Computed values

Task: estimate the PBEsol ΔSCF on r2SCAN+rVV10 geometries result for a Cl atom (in a molecule with no bond to the surface; bonded to 2 F) of intact adsorbed ClF3 on F-terminated m-HfO₂(1̄11) (18.3 F nm⁻²) (0.76 nm⁻² coverage) (remark: its lab check passed, but had no case like this; the surface is metastable, as it has a lower form; partly dissociated, with a bond stretched by over 18%; a bond of the surface opens; less sure, as electrons probably drifted into a level that the hole pulls down; a charge-transfer final state, so the main line may lie higher; functionals disagree widely).
Answer: core-level Cl 2p3/2 binding energy (from the vacuum level of the adsorbate-free surface, calibrated to one measured line) 211.82 eV

Q: What does RPBE ΔSCF on r2SCAN+rVV10 geometries give for a Cl atom (bonded to Si of the surface) of reacted MoOCl4 (split into Cl2MoO (on Co and Si), Cl (on Si) and Cl (on Co and Si)) on clean Si-Co-Si trilayer-terminated CoSi₂(111) (0.91 nm⁻² coverage) (remark: its lab check passed, but had no case like this; other products may be lower)?
A: The core-level Cl 2p3/2 binding energy (from the Fermi level, calibrated to one measured line) is 198.38 eV.

Q: What does PBEsol ΔSCF on r2SCAN+rVV10 geometries give for a Cl atom (bonded to Hf, and to Ga of the surface; one of 4 alike) of intact adsorbed HfCl4 on bare (101̄0) face of GaN (1.01 nm⁻² coverage) (remark: its lab check passed, but had no case like this)?
A: The core-level Cl 2p3/2 binding energy (from the vacuum level of the adsorbate-free surface, calibrated to one measured line) is 204.18 eV.

Task: estimate the r2SCAN ΔSCF on r2SCAN+rVV10 geometries result for a Cl atom (bonded to B; one of 2 alike) of intact adsorbed BCl3 on β-Si3N4(0001) with 6.0 OH and 6.0 NH per nm² (coverage 0.67 per nm²) (remark: its lab check passed, but had no case like this; the surface is metastable, as it has a lower form; a bond of the surface opens).
Answer: core-level Cl 2p3/2 binding energy (from the vacuum level of the adsorbate-free surface, calibrated to one measured line) 204.15 eV

Task: estimate the r2SCAN ΔSCF on r2SCAN+rVV10 geometries result for a Cl atom (bonded to Si of the surface) of reacted SiH2Cl2 (split into ClH2Si (on Si) and Cl (on Si)) on (2×2) adatom and rest-atom reconstruction of bare Si(111) (0.65 nm⁻² coverage) (remark: its lab check passed, but had no case like this; the real surface's full reconstruction is left out; other products may be lower).
Answer: core-level Cl 2p3/2 binding energy (from the vacuum level of the adsorbate-free surface, calibrated to one measured line) 203.76 eV

Q: What does HSE06 ΔSCF on r2SCAN+rVV10 geometries give for a Cl atom (in Cl3Si; bonded to Si; Cl-Si 2.21 Å) of the adsorbed product of the step N-H* + SiCl4 → N-SiCl3* + HCl on AlN(101̄0) with one NH₂ adsorbed at each top-layer Al site and one H at each top-layer N site (1.08 nm⁻² coverage) (remark: its lab check passed, but had no case like this; the product may have lower forms)?
A: The core-level Cl 2p3/2 binding energy (from the vacuum level of the adsorbate-free surface, calibrated to one measured line) is 202.08 eV.

Task: estimate the PBEsol ΔSCF on r2SCAN+rVV10 geometries result for a Cl atom (bonded to Ge of the surface) of the adsorbed product of the step TiCl4 → TiCl3* + Cl* on clean Ge(100)-p(2×2) with buckled dimers (0.78 nm⁻² coverage) (remark: its lab check passed, but had no case like this; the product may have lower forms).
Answer: core-level Cl 2p3/2 binding energy (from the vacuum level of the adsorbate-free surface, calibrated to one measured line) 202.97 eV

Task: estimate the HSE06 ΔSCF on r2SCAN+rVV10 geometries result for a Cl atom (in Cl3HW; bonded to W; Cl-W 2.27 Å) of the adsorbed product of the step O-WCl4* + AlHMe2 → O-WHCl3* + AlMe2Cl (earlier: WCl5 binds at O-H and loses Cl as HCl) on α-cristobalite SiO₂(101) surface with 4.9 single silanol groups per nm² (0.61 nm⁻² coverage) (remark: its lab check passed, but had no case like this; the product may have lower forms; less sure, as electrons probably drifted into a level that the hole pulls down).
Answer: core-level Cl 2p3/2 binding energy (from the vacuum level of the adsorbate-free surface, calibrated to one measured line) 204.78 eV

Q: What does RPBE ΔSCF on r2SCAN+rVV10 geometries give for a Cl atom (in Cl4Ta; bonded to Ta; one of 2 alike) of the adsorbed product of the step TaCl5 → TaCl4* + Cl* on clean (111) surface of platinum (0.94 nm⁻² coverage) (remark: its lab check passed, but had no case like this; the program warned about the relaxation's electronic state; the product may have lower forms)?
A: The core-level Cl 2p3/2 binding energy (from the Fermi level, calibrated to one measured line) is 198.05 eV.

Task: estimate the RPBE ΔSCF on r2SCAN+rVV10 geometries result for a Cl atom (in Cl2Mo; bonded to Mo) of reacted MoCl5 (split into Cl2Mo (on Ta) and 3 × Cl (on Ta)) on bare θ-TaN(0001), ending in Ta (1.12 nm⁻² coverage) (remark: its lab check passed, but had no case like this; the surface is metastable, as it has a lower form; other products may be lower).
Answer: core-level Cl 2p3/2 binding energy (from the Fermi level, calibrated to one measured line) 197.96 eV

Task: estimate the PBEsol ΔSCF on r2SCAN+rVV10 geometries result for a Cl atom (in Cl2Si; bonded to Si; one of 2 alike) of reacted SiH2Cl2 (split into Cl2Si (on Pd) and 2 × H (on Pd)) on clean (111) surface of palladium (0.95 nm⁻² coverage) (remark: its lab check passed, but had no case like this; other products may be lower).
Answer: core-level Cl 2p3/2 binding energy (from the Fermi level, calibrated to one measured line) 198.61 eV

Q: What does r2SCAN ΔSCF give for an added Cl atom (bonded to 2 Hf at 2.35 to 2.51 Å and 1 Ti at 2.69 Å; 2.4 Å into the amorphous HfO2 from the electrode's outer plane) at Cl on O's site (2.4 Å into the amorphous HfO2 from the electrode's outer plane) in a stack of TiN(001)/a-HfO₂/a-SiO₂/TiN(001) with 1.7 nm⁻² of excess O (remark: atoms' shifts narrowly missed their lab check; one small model of the interface; the stack has a lower, rebuilt form; includes a wider rearrangement of the stack; the oxide's binding energies are probably too high)?
A: The core-level Cl 2p3/2 binding energy (from the Fermi level, calibrated to one measured line) is 200.61 eV.